{"formula": "Y2BiSe4", "sg": "Imma, no. 74", "xc": "r2SCAN meta-GGA", "theoretical band-gap energy [eV]": 0.0}
{"formula": "Co3Ni2Pt", "sg": "Cmmm", "xc": "r2SCAN meta-GGA", "net magnetic moment μ [μB per atom]": 1.3}
{"formula": "CsKS", "sg": "F-43m, no. 216", "xc": "r2SCAN+rVV10", "ρ_calc [g/cc]": 3.23, "energy above the convex hull of competing phases [meV atom⁻¹]": 211, "atomization energy per atom [eV per atom]": 2.69}
{"formula": "YAg", "sg": "Cmcm, no. 63", "xc": "r2SCAN meta-GGA", "ρ_calc [g/cc]": 6.63, "energy above the convex hull of competing phases [meV atom⁻¹]": 25, "atomization energy per atom [eV per atom]": 3.79, "density of states at the Fermi energy [per eV per atom]": 0.88}